Simulation summary

rhombohedral perovskite LaAlO3, Cu_{Al} center, charge +2, atom: Al with 6 O at 1.86 to 1.99 Å, 3.9 Å from the defect by PBEsol ΔSCF on r2SCAN geometries (remark: such values missed their lab check, which had only other elements; the ground state's spin is unsure; less sure, as charge may have moved towards the hole) → core-level Al 2p binding-energy shift (relative to the perfect crystal) 0.19 eV
amorphous Al2O3 on amorphous SiO2, Al atom (bonded to 2 H at 1.75 to 1.87 Å and 4 O at 1.84 to 1.91 Å; bonded to the added H; 0.3 Å into the amorphous Al2O3 from the interface) at an O vacancy with added 2 H (charge 0; 1.3 Å into the amorphous Al2O3 from the interface) in a stack by HSE06 ΔSCF (remark: atoms' shifts narrowly missed their lab check; one small model of the interface; the frozen core made Al's shifts 12% off in test molecules) → core-level Al 2p binding-energy shift (relative to the mean line inside the amorphous Al2O3 without the defect) 0.03 eV
Si3N4/Al0.25Ga0.75N system (polar Al0.25Ga0.75N orientations), Al atom (bonded to 4 N at 1.89 to 1.91 Å; 3.3 Å from the defect's centre; 3.3 Å into the Al0.25Ga0.75N from the interface at the metal face (0001) of Al0.25Ga0.75N) at interstitial H (charge +1; 1.4 Å into the Al0.25Ga0.75N from the interface at the metal face (0001) of Al0.25Ga0.75N) in a stack by HSE06 ΔSCF (remark: atoms' shifts narrowly missed their lab check; one small model of the interface; the frozen core made Al's shifts 12% off in test molecules) → core-level Al 2p binding-energy shift (relative to the mean line inside the Al0.25Ga0.75N without the defect) 0.36 eV
ZrO2 on Al2O3 (both amorphous), Al atom (bonded to 1 H at 1.64 Å and 4 O at 1.82 to 1.92 Å; bonded to the added H; 2.5 Å into the amorphous Al2O3 from the interface) at interstitial H (charge -1; 3.1 Å into the amorphous Al2O3 from the interface) in a stack by HSE06 ΔSCF (remark: atoms' shifts narrowly missed their lab check; one small model of the interface; includes a wider rearrangement of the stack; the frozen core made Al's shifts 12% off in test molecules) → core-level Al 2p binding-energy shift (relative to the same atom without the defect) -0.98 eV